Calculated properties

## non-crystalline SiO2, one HF molecule, at one cell's bottleneck, in a ring of 7 Si and 7 O atoms, centred 2.22 Å from the nearest atom of the undisturbed glass, closest contact H to O 1.51 Å
r2SCAN on r2SCAN+rVV10 geometries results
remark: not checked against measurements; a learned potential made the glass; one of the path's saddles is unconfirmed, so the barrier may be too low
Ea for permeation (highest transition state on the easiest route through the glass vs. the free gas): 0.19 eV
Ea for diffusion (highest transition state on the easiest route through the glass vs. the most stable site): 0.58 eV